DFT results

Formula; Case; Method; Remark; Result
homogeneous gas-phase silylation step TaBr5 + SiH2Cl2 → Ta(SiHCl2)Br4 + HBr; -; transition-state theory with Eckart tunneling on PBE0-D3(BJ)//ωB97X-D3(BJ); not checked against measurements; "log₁₀[k∞(100 °C)/(cm³ molec⁻¹ s⁻¹)] -31.7; log₁₀[k∞(200 °C)/(cm³ molec⁻¹ s⁻¹)] -28.1; log₁₀[k∞(300 °C)/(cm³ molec⁻¹ s⁻¹)] -25.7; log₁₀[k∞(400 °C)/(cm³ molec⁻¹ s⁻¹)] -24.0"
gas-phase reaction SiH2Cl2 + HN(CH3)2 → SiH2ClN(CH3)2 + HCl; -; transition-state theory with Eckart tunneling on r2SCAN-D4//ωB97X-D3(BJ); the same calculation in ωB97M-V missed its lab check on rates; "log₁₀[k∞(100 °C)/(cm³ molec⁻¹ s⁻¹)] -14.1; log₁₀[k∞(200 °C)/(cm³ molec⁻¹ s⁻¹)] -14.1; log₁₀[k∞(300 °C)/(cm³ molec⁻¹ s⁻¹)] -14.1; log₁₀[k∞(400 °C)/(cm³ molec⁻¹ s⁻¹)] -14.1"
protolytic cleavage of a ligand from IrF6 by (CH3)3CNH2 yielding Ir((CH3)3CNH)F5 and HF in the gas phase; -; transition-state theory with Eckart tunneling on ωB97M-V//ωB97X-D3(BJ); "this method missed its lab check on rates; needs a change of spin, so may be far slower; strong spin-orbit coupling is left out"; "base-10 logarithm of the bimolecular rate constant in cm³/(molecule·s) at 100 °C for the quartet pathway in the high-pressure limit -17.7; base-10 logarithm of the bimolecular rate constant in cm³/(molecule·s) at 200 °C for the quartet pathway in the high-pressure limit -16.7; base-10 logarithm of the bimolecular rate constant in cm³/(molecule·s) at 300 °C for the quartet pathway in the high-pressure limit -16.1; base-10 logarithm of the bimolecular rate constant in cm³/(molecule·s) at 400 °C for the quartet pathway in the high-pressure limit -15.6"
gas-phase protolysis Ru(dmpd)2 + HCl → Ru(dmpd)Cl + Hdmpd; Hdmpd: 2,4-dimethyl-1,3-pentadiene, dmpd: 2,4-dimethylpentadienyl; transition-state theory with Eckart tunneling on ωB97M-V//ωB97X-D3(BJ); this method missed its lab check on rates; "log₁₀[k∞(100 °C)/(cm³ molec⁻¹ s⁻¹)] -19.9; log₁₀[k∞(200 °C)/(cm³ molec⁻¹ s⁻¹)] -18.5; log₁₀[k∞(300 °C)/(cm³ molec⁻¹ s⁻¹)] -17.5; log₁₀[k∞(400 °C)/(cm³ molec⁻¹ s⁻¹)] -16.9"
gas-phase reaction NH3 + Si(OH)3(Si(OH)3) → SiH(OH)3 + Si(OH)3(NH2); "second reactant: a molecular model of an oxygen vacancy, which is an Si-Si bond; surface modeled: silica"; transition-state theory with Eckart tunneling on r2SCAN-D4//ωB97X-D3(BJ); "not checked against measurements; another of the model's groups binds in the highest saddle, which may lie too low; one step's saddle wasn't found in DFT"; "log₁₀[k∞(100 °C)/(cm³ molec⁻¹ s⁻¹)] -26.1; log₁₀[k∞(200 °C)/(cm³ molec⁻¹ s⁻¹)] -23.6; log₁₀[k∞(300 °C)/(cm³ molec⁻¹ s⁻¹)] -22.0; log₁₀[k∞(400 °C)/(cm³ molec⁻¹ s⁻¹)] -20.8"
the gas-phase addition Ta((CH3)3CN)(N(CH3)2)3 + CH3OH → Ta((CH3)3CNH)(N(CH3)2)3(CH3O); -; transition-state theory with Eckart tunneling on PBE0-D3(BJ)//ωB97X-D3(BJ); "not checked against measurements; may be far slower at low pressure"; "log₁₀[k∞(100 °C)/(cm³ molec⁻¹ s⁻¹)] -15.2; log₁₀[k∞(200 °C)/(cm³ molec⁻¹ s⁻¹)] -15.1; log₁₀[k∞(300 °C)/(cm³ molec⁻¹ s⁻¹)] -14.9; log₁₀[k∞(400 °C)/(cm³ molec⁻¹ s⁻¹)] -14.8"
gas-phase reaction Si(CH3)3(N(CH3)2) + cyclo[OSiH2OSiH2OSiH2OSiH2] → Si(CH3)3(OSiH2OSiH2OSiH2OSiH2N(CH3)2); "second reactant: a molecular model of a siloxane ring of four Si; surface modeled: silica"; transition-state theory with Eckart tunneling on ωB97M-V//ωB97X-D3(BJ); not checked against measurements; "log₁₀[k∞(100 °C)/(cm³ molec⁻¹ s⁻¹)] -31.5; log₁₀[k∞(200 °C)/(cm³ molec⁻¹ s⁻¹)] -28.6; log₁₀[k∞(300 °C)/(cm³ molec⁻¹ s⁻¹)] -26.7; log₁₀[k∞(400 °C)/(cm³ molec⁻¹ s⁻¹)] -25.3"
insertion PtCl2(CO)2(g) + SiF2(g) → Pt(SiClF2)Cl(CO)2(g); -; transition-state theory with Eckart tunneling on ωB97M-V//ωB97X-D3(BJ); "this method missed its lab check on rates; a lower saddle may exist; overstated, as the saddle lies below the reactants; may be far slower at low pressure"; "log₁₀[k∞(100 °C)/(cm³ molec⁻¹ s⁻¹)] -14.3; log₁₀[k∞(200 °C)/(cm³ molec⁻¹ s⁻¹)] -14.3; log₁₀[k∞(300 °C)/(cm³ molec⁻¹ s⁻¹)] -14.3; log₁₀[k∞(400 °C)/(cm³ molec⁻¹ s⁻¹)] -14.3"
gas-phase reaction AlH(CH3)2 + CH3OH → Al(CH3O)(CH3)2 + H2; -; transition-state theory with Eckart tunneling on r2SCAN-D4//ωB97X-D3(BJ); "the same calculation in ωB97M-V missed its lab check on rates; overstated, as the saddle lies below the reactants"; "log₁₀[k∞(100 °C)/(cm³ molec⁻¹ s⁻¹)] -9.3; log₁₀[k∞(200 °C)/(cm³ molec⁻¹ s⁻¹)] -9.4; log₁₀[k∞(300 °C)/(cm³ molec⁻¹ s⁻¹)] -9.7; log₁₀[k∞(400 °C)/(cm³ molec⁻¹ s⁻¹)] -10.2"
homogeneous gas reaction in which Rh(CH2CHCH2)(CO)2 and Al(CH3)3 swap ligands to yield Rh(CH3)(CO)2 and Al(CH2CHCH2)(CH3)2; -; transition-state theory with Eckart tunneling on ωB97M-V//ωB97X-D3(BJ); "not checked against measurements; in ωB97M-V at 300 °C it's limited by the products' separation, so only an upper bound"; "log₁₀[k∞(100 °C)/(cm³ molec⁻¹ s⁻¹)] -29.5; log₁₀[k∞(200 °C)/(cm³ molec⁻¹ s⁻¹)] -24.9; log₁₀[k∞(300 °C)/(cm³ molec⁻¹ s⁻¹)] -21.8; log₁₀[k∞(400 °C)/(cm³ molec⁻¹ s⁻¹)] -19.7"
gas-phase ligand exchange Ti(N(CH3)2)4 + SiH2Cl2 → Ti(N(CH3)2)3Cl + SiH2ClN(CH3)2; -; transition-state theory with Eckart tunneling on PW6B95-D3(BJ)//ωB97X-D3(BJ); "not checked against measurements; overstated, as the saddle lies below the reactants"; "log₁₀[k∞(100 °C)/(cm³ molec⁻¹ s⁻¹)] -16.6; log₁₀[k∞(200 °C)/(cm³ molec⁻¹ s⁻¹)] -16.6; log₁₀[k∞(300 °C)/(cm³ molec⁻¹ s⁻¹)] -16.6; log₁₀[k∞(400 °C)/(cm³ molec⁻¹ s⁻¹)] -16.6"
vapor-phase conversion of SiH3N(CH3)2 and Al(C2H5)3 into SiH2(CH2CH3)(N(CH3)2) and AlH(C2H5)2 via exchange of ligands; -; transition-state theory with Eckart tunneling on PBE0-D3(BJ)//ωB97X-D3(BJ); not checked against measurements; "log₁₀[k∞(100 °C)/(cm³ molec⁻¹ s⁻¹)] -21.5; log₁₀[k∞(200 °C)/(cm³ molec⁻¹ s⁻¹)] -20.5; log₁₀[k∞(300 °C)/(cm³ molec⁻¹ s⁻¹)] -19.8; log₁₀[k∞(400 °C)/(cm³ molec⁻¹ s⁻¹)] -19.3"
the gas-phase protolysis SiF4 + HCOOH → SiF3OCHO + HF; -; transition-state theory with Eckart tunneling on r2SCAN-D4//ωB97X-D3(BJ); the same calculation in ωB97M-V missed its lab check on rates; "log₁₀[k∞(100 °C)/(cm³ molec⁻¹ s⁻¹)] -19.9; log₁₀[k∞(200 °C)/(cm³ molec⁻¹ s⁻¹)] -18.7; log₁₀[k∞(300 °C)/(cm³ molec⁻¹ s⁻¹)] -17.9; log₁₀[k∞(400 °C)/(cm³ molec⁻¹ s⁻¹)] -17.4"
homogeneous gas-phase silylation step Nb(CH3)3Cl2 + Si2H6 → Nb(SiH3)(CH3)3Cl + SiH3Cl; -; transition-state theory with Eckart tunneling on r2SCAN-D4//ωB97X-D3(BJ); not checked against measurements; "log₁₀[k∞(100 °C)/(cm³ molec⁻¹ s⁻¹)] -40.5; log₁₀[k∞(200 °C)/(cm³ molec⁻¹ s⁻¹)] -35.2; log₁₀[k∞(300 °C)/(cm³ molec⁻¹ s⁻¹)] -31.7; log₁₀[k∞(400 °C)/(cm³ molec⁻¹ s⁻¹)] -29.2"
homogeneous gas reaction in which Si(CH3)4 and Zn(C2H5)2 swap ligands to yield Si(CH2CH3)(CH3)3 and Zn(C2H5)(CH3); -; transition-state theory with Eckart tunneling on PBE0-D3(BJ)//ωB97X-D3(BJ); not checked against measurements; "log₁₀[k∞(100 °C)/(cm³ molec⁻¹ s⁻¹)] -44.5; log₁₀[k∞(200 °C)/(cm³ molec⁻¹ s⁻¹)] -38.4; log₁₀[k∞(300 °C)/(cm³ molec⁻¹ s⁻¹)] -34.4; log₁₀[k∞(400 °C)/(cm³ molec⁻¹ s⁻¹)] -31.5"
gas-phase reaction of IrH(CO)3 with HCl giving the oxidative-addition product IrH2Cl(CO)3; -; transition-state theory with Eckart tunneling on ωB97M-V//ωB97X-D3(BJ); "this method missed its lab check on rates; may be far slower at low pressure"; "log₁₀[k∞(100 °C)/(cm³ molec⁻¹ s⁻¹)] -18.8; log₁₀[k∞(200 °C)/(cm³ molec⁻¹ s⁻¹)] -17.6; log₁₀[k∞(300 °C)/(cm³ molec⁻¹ s⁻¹)] -16.8; log₁₀[k∞(400 °C)/(cm³ molec⁻¹ s⁻¹)] -16.2"
the gas-phase ligand exchange CrO2Cl2 + Al(CH3)3 → CrO2(CH3)Cl + Al(CH3)2Cl; -; transition-state theory with Eckart tunneling on PW6B95-D3(BJ)//ωB97X-D3(BJ); not checked against measurements; "log₁₀[k∞(100 °C)/(cm³ molec⁻¹ s⁻¹)] -15.6; log₁₀[k∞(200 °C)/(cm³ molec⁻¹ s⁻¹)] -15.6; log₁₀[k∞(300 °C)/(cm³ molec⁻¹ s⁻¹)] -15.5; log₁₀[k∞(400 °C)/(cm³ molec⁻¹ s⁻¹)] -15.4"
gas-phase reaction GeH4 + N2H4 → GeH3NHNH2 + H2; -; transition-state theory with Eckart tunneling on PBE0-D3(BJ)//ωB97X-D3(BJ); the same calculation in ωB97M-V missed its lab check on rates; "log₁₀[k∞(100 °C)/(cm³ molec⁻¹ s⁻¹)] -37.8; log₁₀[k∞(200 °C)/(cm³ molec⁻¹ s⁻¹)] -32.5; log₁₀[k∞(300 °C)/(cm³ molec⁻¹ s⁻¹)] -29.0; log₁₀[k∞(400 °C)/(cm³ molec⁻¹ s⁻¹)] -26.5"
gas-phase reaction HfI4 + cyclo[OSiH2OSiH2] → Hf(OSiH2OSiH2I)I3; "second reactant: a molecular model of a siloxane ring of two Si; surface modeled: silica"; transition-state theory with Eckart tunneling on PW6B95-D3(BJ)//ωB97X-D3(BJ); "not checked against measurements; overstated, as the saddle lies below the reactants"; "log₁₀[k∞(100 °C)/(cm³ molec⁻¹ s⁻¹)] -9.6; log₁₀[k∞(200 °C)/(cm³ molec⁻¹ s⁻¹)] -9.8; log₁₀[k∞(300 °C)/(cm³ molec⁻¹ s⁻¹)] -10.2; log₁₀[k∞(400 °C)/(cm³ molec⁻¹ s⁻¹)] -10.7"
abstraction SnCl4(g) + H(g) → SnCl3(g) + HCl(g); -; transition-state theory with Eckart tunneling on PW6B95-D3(BJ)//ωB97X-D3(BJ); -; "log₁₀[k∞(100 °C)/(cm³ molec⁻¹ s⁻¹)] -12.3; log₁₀[k∞(200 °C)/(cm³ molec⁻¹ s⁻¹)] -11.8; log₁₀[k∞(300 °C)/(cm³ molec⁻¹ s⁻¹)] -11.4; log₁₀[k∞(400 °C)/(cm³ molec⁻¹ s⁻¹)] -11.2"
gas-phase reaction HCl + Si(OH)(OSiH3)3 → H2O + SiCl(OSiH3)3; "second reactant: a molecular model of a lone silanol; surface modeled: silica"; transition-state theory with Eckart tunneling on CCSD(T)//ωB97X-D3(BJ); not checked against measurements; "log₁₀[k∞(100 °C)/(cm³ molec⁻¹ s⁻¹)] -28.5; log₁₀[k∞(200 °C)/(cm³ molec⁻¹ s⁻¹)] -25.5; log₁₀[k∞(300 °C)/(cm³ molec⁻¹ s⁻¹)] -23.6; log₁₀[k∞(400 °C)/(cm³ molec⁻¹ s⁻¹)] -22.1"
the gas-phase abstraction Pt(acac)2 + OH → Pt(CH3C(O)CHC(CH2)O)(acac) + H2O; acac: acetylacetonate; transition-state theory with Eckart tunneling on r2SCAN-D4//ωB97X-D3(BJ); not checked against measurements; "log₁₀[k∞(100 °C)/(cm³ molec⁻¹ s⁻¹)] -9.3; log₁₀[k∞(200 °C)/(cm³ molec⁻¹ s⁻¹)] -9.5; log₁₀[k∞(300 °C)/(cm³ molec⁻¹ s⁻¹)] -9.9; log₁₀[k∞(400 °C)/(cm³ molec⁻¹ s⁻¹)] -10.1"
the gas-phase protolysis Rh(C2H4)2Cp + HCl → Rh(C2H4)2Cl + CpH; -; transition-state theory with Eckart tunneling on PW6B95-D3(BJ)//ωB97X-D3(BJ); "the same calculation in ωB97M-V missed its lab check on rates; a lower saddle may exist"; "log₁₀[k∞(100 °C)/(cm³ molec⁻¹ s⁻¹)] -27.2; log₁₀[k∞(200 °C)/(cm³ molec⁻¹ s⁻¹)] -24.3; log₁₀[k∞(300 °C)/(cm³ molec⁻¹ s⁻¹)] -22.4; log₁₀[k∞(400 °C)/(cm³ molec⁻¹ s⁻¹)] -21.0"
gas-phase reaction SiH2I2 + HI → SiHI3 + H2; -; transition-state theory with Eckart tunneling on ωB97M-V//ωB97X-D3(BJ); this method missed its lab check on rates; "log₁₀[k∞(100 °C)/(cm³ molec⁻¹ s⁻¹)] -36.1; log₁₀[k∞(200 °C)/(cm³ molec⁻¹ s⁻¹)] -31.2; log₁₀[k∞(300 °C)/(cm³ molec⁻¹ s⁻¹)] -28.0; log₁₀[k∞(400 °C)/(cm³ molec⁻¹ s⁻¹)] -25.7"